Computed values

crystal; functional; remark; result
amorphous Ge50Se50; DFT (r2SCAN); a learned potential made the glass; low-frequency dielectric constant 20.0
Si–Mg–La–O–N glass (29.9 at.% Si, 10.1 at.% Mg, 2.1 at.% La, 27.2 at.% O and 30.7 at.% N); r²SCAN+rVV10; a learned potential made the glass; "density 3.121 g/cm3; Young modulus 153 GPa; average cation CN 4.33; average bond length d_avg 1.875 Å; formation energy -1.98 eV/atom"
Ta24.7Al5.4O69.9 glass; r²SCAN+rVV10; a learned potential made the glass; "density 7.015 g/cm3; Young modulus 92.2 GPa; average cation CN 5.42; average bond length d_avg 1.934 Å; formation energy -3.04 eV/atom"
GeSbTe glass (atomic ratio Ge:Sb:Te = 23:38:39); r²SCAN+rVV10; a learned potential made the glass; "density 5.807 g/cm3; Young modulus 27.1 GPa; mean coordination number (MCN) 2.99; average bond length d_avg 2.783 Å; formation energy 0.0693 eV/atom"
Al15.1Zn15.1In12.9O57 glass; r²SCAN+rVV10; a learned potential made the glass; "density 5.179 g/cm3; Young modulus 115 GPa; average cation CN 4.67; average bond length d_avg 1.981 Å; formation energy -2.25 eV/atom"
Si–Al–O–N glass (37.8 at.% Si, 4.7 at.% Al, 7.5 at.% O and 50.1 at.% N); DFT (r2SCAN); a learned potential made the glass; low-frequency dielectric constant 8.86
Hf24.1Nb4.6Si3.9O67.4 glass; r²SCAN+rVV10; a learned potential made the glass; "density 7.649 g/cm3; Young modulus 128 GPa; average cation CN 5.92; average bond length d_avg 2.045 Å; formation energy -3.49 eV/atom"
Si21.7Al9.6B4.3O64.3 glass; DFT (r2SCAN); a learned potential made the glass; low-frequency dielectric constant 4.44
In24.3Sn9.4Zn5.5O60.8 glass; r²SCAN+rVV10; a learned potential made the glass; "density 6.686 g/cm3; Young modulus 109 GPa; average cation CN 5.52; average bond length d_avg 2.117 Å; formation energy -1.74 eV/atom"
SnInTeSe glass (atomic ratio Sn:In:Te:Se = 11:7:6:76); DFT (r2SCAN); a learned potential made the glass; low-frequency dielectric constant 14.4
Hf20.8La12.2Al2.9O64.2 glass; r²SCAN with HSE06's shift; a learned potential made the glass; "computed Eg (Tauc) 5.52 eV; refractive index at a wavelength of 633 nm 2.039"
amorphous Ti52Hf36Al12 oxide; r²SCAN with HSE06's shift; a learned potential made the glass; "computed Eg (Tauc) 4.13 eV; refractive index at a wavelength of 633 nm 2.204"